{"compound": "bare Cu(111) versus α-cristobalite SiO2(101) with 4.9 Si-H per nm²", "system": "initial uptake of HfCl4 with no inhibitor, precursor supplied at 10 Pa", "method": "transition-state theory on rev-vdW-DF2//r²SCAN+rVV10 (no better than guessing on published processes)", "remark": "this method missed its lab check on sticking probabilities; first steps on ideal surfaces, not a film's selectivity; the limits are for a further step that takes 1 s or no time; this approach missed its lab check on selectivity", "lower limit of log10 of the uptake rate on Cu(111) over that on H-terminated cristobalite (150 °C)": 6.2, "lower limit of log10 of the uptake rate on Cu(111) over that on H-terminated cristobalite (250 °C)": 2.8, "lower limit of log10 of the uptake rate on Cu(111) over that on H-terminated cristobalite (350 °C)": 0.5, "upper limit of log10 of the uptake rate on Cu(111) over that on H-terminated cristobalite (150 °C)": 27.5, "upper limit of log10 of the uptake rate on Cu(111) over that on H-terminated cristobalite (250 °C)": 25.6, "upper limit of log10 of the uptake rate on Cu(111) over that on H-terminated cristobalite (350 °C)": 24.2}